DFT results

With r2SCAN, we obtain for Mg2YSbO6 [R3] (applied [0001]–[1-100] shear of +2.4%) (remark: doubtful) a reciprocal of the direction-averaged inverse hole effective mass of 3.705 m_0.
With r2SCAN, we obtain for the calcium indium oxide Ca3In2O6 [I4/mmm] a reciprocal of the direction-averaged inverse hole effective mass of 0.906 m_0 and a median optical transition energy of 7.808 eV.
With mBJ, we obtain for the aluminum gallium nitride AlGaN2 [P3m1] (at p = 3 GPa) a reciprocal of the direction-averaged inverse hole effective mass of 0.751 m_0.
With PBEsol, we obtain for SrZnSSe [R3m] a reciprocal of the direction-averaged inverse hole effective mass of 0.381 m_0.
Calculations on the sodium neptunium oxide Na5NpO6 [C2/m] (+2.25% equibiaxial strain in (100)) with r2SCAN+D3(BJ)+SOC (remark: doubtful) yield a reciprocal of the direction-averaged inverse hole effective mass of 6.538 m_0.
With LDA, we obtain for C2H8ZnN2O4Te2 [P21/c] (at p = 8 GPa) (remark: doubtful) a reciprocal of the direction-averaged inverse hole effective mass of 0.783 m_0.
With PBEsol+D3, we obtain for chalcopyrite CuAlTe2 (uniaxially strained by -0.75% along [001]) a reciprocal of the direction-averaged inverse hole effective mass of 0.251 m_0.
With HSE06, we obtain for BaSrGe2Se4 [P2/m] (remark: doubtful) a reciprocal of the direction-averaged inverse hole effective mass of 0.585 m_0.
Calculations on the yttrium indium aluminum nitride Y3InAlN5 [R3m] with revTPSS yield a reciprocal of the direction-averaged inverse hole effective mass of 0.614 m_0.
Calculations on wurtzite-stannite Cu2ZnGeS4 [Pmn21] with TASK yield a reciprocal of the direction-averaged inverse hole effective mass of 0.678 m_0.
With r2SCAN, we obtain for the sodium zinc bromide Na2ZnBr4 [Cmmm] (remark: doubtful) a reciprocal of the direction-averaged inverse hole effective mass of 1.219 m_0.
With v2-sregTM, we obtain for Ga2B2P3Sb [R3m] a reciprocal of the direction-averaged inverse hole effective mass of 0.244 m_0.
Calculations on As2S2Se [R-3m] (+1.5% equibiaxial strain in (0001)) with LDA yield a reciprocal of the direction-averaged inverse hole effective mass of 0.563 m_0.
With PBEsol, we obtain for Ir4P4Se3S [R3] a reciprocal of the direction-averaged inverse hole effective mass of 0.478 m_0.
Calculations on ZnN2O6 [Pa-3] (uniaxially strained by -1.6% along [110]) with PBEsol yield a reciprocal of the direction-averaged inverse hole effective mass of 3.420 m_0, an E_strained − E_unstrained of 0.481 meV/atom and a uniaxial stress (+ tensile, − compressive) of -0.598 GPa.
With r2SCAN, we obtain for C6H12Se2 [P-1] (remark: doubtful) a reciprocal of the direction-averaged inverse hole effective mass of 4.301 m_0.
Calculations on Hg2Mg4S2Te3Se [Cm] with PBEsol (remark: doubtful: the gap is so narrow that the bands may be inverted) yield a reciprocal of the direction-averaged inverse hole effective mass of 0.130 m_0.
Calculations on K2Se5 [C2/m] (at 2 GPa) with r2SCAN yield a reciprocal of the direction-averaged inverse hole effective mass of 0.390 m_0.
With r2SCAN, we obtain for the barium thallium niobium oxide Ba2TlNbO6 [R-3] (uniaxially strained by +0.8% along [0001]) (remark: doubtful) a reciprocal of the direction-averaged inverse hole effective mass of 0.733 m_0.
Calculations on C4H24Cl2N8NiO8Se4 [P-1] (in the C4H24Cl2N8NiO8S4 lattice) with rVV10 (remark: doubtful) yield a reciprocal of the direction-averaged inverse hole effective mass of 2.577 m_0.
Calculations on CdAlPTe [R3m] with r2SCAN yield a reciprocal of the direction-averaged inverse hole effective mass of 0.285 m_0, a GH of 27.89 GPa, a VRH-averaged elastic modulus E of 72.40 GPa, a C11 of 98.46 GPa and a C12 of 36.03 GPa.
Calculations on SnCd3S4 [Pm] with PBEsol+D3(BJ) yield a reciprocal of the direction-averaged inverse hole effective mass of 0.871 m_0.
Calculations on the lead tin magnesium selenide PbSnMgSe3 [Imm2] with r2SCAN (remark: doubtful) yield a reciprocal of the direction-averaged inverse hole effective mass of 0.301 m_0.
Calculations on CHN5O3 [Cc] with mTASK (remark: doubtful) yield a reciprocal of the direction-averaged inverse hole effective mass of 5.231 m_0.
Calculations on the lead hafnium zirconium oxide Pb2HfZrO6 [Fm-3m] with MS1 (remark: doubtful) yield a reciprocal of the direction-averaged inverse hole effective mass of 0.740 m_0.
Calculations on the niobium molybdenum oxide Nb2MoO8 [Cmm2] (in the V2MoO8 lattice) with PBEsol yield a reciprocal of the direction-averaged inverse hole effective mass of 2.129 m_0 and a median optical transition energy of 5.886 eV.
Calculations on C5H8NO3PS [P21/c] with r2SCAN+D3(BJ) (remark: doubtful) yield a reciprocal of the direction-averaged inverse hole effective mass of 4.892 m_0.
With rev-vdW-DF2, we obtain for MgCu2F12 [P-4m2] (at 0.5 GPa) (remark: doubtful: the gap is so narrow that the bands may be inverted) a reciprocal of the direction-averaged inverse hole effective mass of 2.107 m_0.
Calculations on SiC [I-4] with LMBJ (remark: doubtful) yield a reciprocal of the direction-averaged inverse hole effective mass of 0.540 m_0. As measured, SiC (α, hexagonal, P63mc) has a hole mass of 1 m_e.
Calculations on C2Cl4N3P [Cmcm] with rev-vdW-DF2 yield a reciprocal of the direction-averaged inverse hole effective mass of 1.653 m_0.
With LDA, we obtain for C2H8N6NiS2 [P21/c] (at p = 2 GPa) (remark: doubtful) a reciprocal of the direction-averaged inverse hole effective mass of 5.129 m_0.
Calculations on orthorhombic perovskite KNbO3 with r2SCAN (remark: doubtful) yield a reciprocal of the direction-averaged inverse hole effective mass of 1.615 m_0.